According to HSE06-D3(BJ)//r2SCAN+rVV10, the reaction O-SiH(NMe2)2* + NH3 → O-Si(NH2)(NMe2)2* + H2 (co-reactant's ligand exchange; following O-H* + SiH(NMe2)3 → O-SiH(NMe2)2* + HNMe2; the grafted Si is bonded to one O of the surface) on (101)-oriented alpha-cristobalite SiO2 with a silanol number of 4.9 OH/nm2 (all single silanols) (simulation box cross-sectional area: 1.63 nm2) (remark: r2SCAN+rVV10 missed its lab check on barriers; a higher saddle may lie on the way) has an activation energy from the adsorbed state of 1.66 eV, a TS energy relative to isolated reactants of 1.01 eV and a reverse barrier from the adsorbed products of 1.16 eV.
At the rev-vdW-DF2//r2SCAN+rVV10 level, the reaction H* + H* → H2(g) (recombinative desorption) at facing atoms of two dimer rows (Ge-H and Ge-H) on H-passivated Ge(001)-(2×1) (slab model with a 2.56 nm² lateral cell) (remark: r2SCAN+rVV10 missed its lab check on barriers) shows an E_a of 1.70 eV and a reverse barrier from the adsorbed products of 0.32 eV.
According to RPBE//r2SCAN+rVV10, the etch step (*N)2(*NH)Si(NH2) + HF(g) + H2O(g) → (*N)2(*NH)SiF + H2O(g) + NH3(g) (HF replacing NH2, with H2O as the proton's relay) on β-Si3N4(0001) with a NH2 coverage of 6.0 nm⁻² and a NH coverage of 6.0 nm⁻² (periodic surface cell, 1.50 nm² in area) (remark: r2SCAN+rVV10 missed its lab check on barriers; a lower path may exist) has an activation energy from the adsorbed state of 1.27 eV, a transition state energy with respect to the separated reactants of 0.59 eV and a reverse barrier from the adsorbed products of 1.98 eV.
According to r2SCAN+rVV10, the reaction I* + H* → HI(g) (recombinative desorption) at an adatom and the nearest rest atom (Si-I and Si-H) on otherwise clean adatom-terminated Si(111)(2×2) (slab model with a 1.54 nm² lateral cell) (remark: this method missed its lab check on barriers; no saddle was found) has an E_a of 2.73 eV.
According to HSE06-D3(BJ)//r2SCAN+rVV10, the reaction O-H* + AlMe3 → O-AlMe2* + CH4 (first ligand exchange) on amorphous Al2O3 with a surface OH concentration of 7.2 per nm² (slab model with a 1.11 nm² lateral cell) (remark: r2SCAN+rVV10 missed its lab check on barriers; one patch of a glass that a learned potential made) has an activation energy from the adsorbed state of 0.42 eV, an E_TS relative to separated reactants of -1.45 eV and a reverse barrier from the adsorbed products of 2.12 eV.